Simulation summary

DyCuSn in P63mc was studied in DFT (r2SCAN), where its shear modulus equals 59.0 GPa, its Young's modulus equals 144 GPa, its Poisson ratio equals 0.22, its density equals 8.96 g/cm³, its hydrostatic bulk modulus equals 84.9 GPa and its universal anisotropy index equals 0.16.
Within DFT (r2SCAN), Hf2AlN MAX phase in P63/mmc is found to have a shear modulus of 120 GPa, a Young's modulus of 290 GPa, a Poisson ratio of 0.21, a density of 10.6 g/cm³, a hydrostatic bulk modulus of 166 GPa and a universal anisotropy index of 0.08.